formula	space group	system	theory	remark	result
D03 Fe3Ga	-	substitutional Ge impurity at the Fe site (GeFe) (next to 8 Fe), 16.7% Ge	PBEsol+DMFT	-	largest lasting moment of a d shell in the paramagnet 2.240 μB; largest instantaneous moment of a d shell 2.552 μB
(11-20) rhombohedral SrMgAgZn surface	R3m, no. 160	7.0 Å film	PET-MAD-S 1.6 (machine-learned potential)	-	surface energy 0.75 J/m²
(11-20) trigonal Pt3CuAl6 surface	P3m1, no. 156	8.4 Å film	optB88-vdW	doubtful	density of states within about 0.2 eV of the Fermi level 0.372 states/eV per atom
MgZnO2	Pmc21	F substituting for O (next to 3 Mg and 1 Zn), 1 in 16	r2SCAN+D3(BJ)	-	substitution energy 0.80 eV
(010) orthorhombic K2Ni3Se4 surface	Fddd, no. 70	5.2 Å film	DFT-PBEsol	-	surface energy 0.74 J/m²
orthorhombic TaRuCoPt	Pmmm, no. 47	-	AM05	-	density of states within about 0.4 eV of the Fermi level 0.797 states/eV per atom
trigonal TiSi3C4	P3m1, no. 156	-	DFT-PBEsol	-	elastic constant C13 87.18 GPa; elastic constant C33 453.7 GPa; elastic constant C44 44.66 GPa; Poisson's ratio (Hill average) 0.297
Hf2CrSi2	P4/mbm	Cu substituting for Cr, 1 in 6	DFT-r2SCAN	-	substitution energy -0.15 eV